A surface O atom (bonded to 2 H and 2 La; donating an H bond to O; 0.2 Å above the adsorbate-free surface's top heavy atom) beside reacted B2H6 (rearranged) on hydroxylated (0001) surface of hexagonal La₂O₃ with 10.0 OH groups per nm² (coverage 0.83 × 10¹⁴ cm⁻²) was studied in r²SCAN+rVV10 (remark: one of several forms of this termination; the surface is metastable, as it has a lower form; other products may be lower), where its distance from O to its nearest bonded H neighbour equals 0.97 Å, its longest O–H bond length equals 1.04 Å, its distance from O to its nearest bonded La neighbour equals 2.63 Å, its longest O–La bond length equals 2.89 Å and its H···O distance of the donated hydrogen bond equals 1.47 Å.